Simulation summary

| compound | case | method | work function Φ [eV] |
|---|---|---|---|
| ScNbGe | slab cut parallel to the (001) plane, thickness t ≈ 7 Å (ordered-cell indices), As substitution at the outermost Sc sites | BEEF-vdW | 4.42 |
| α2-trititanium aluminide(10-11) | 6.7 Å thick film | HSE06 | 4.04 |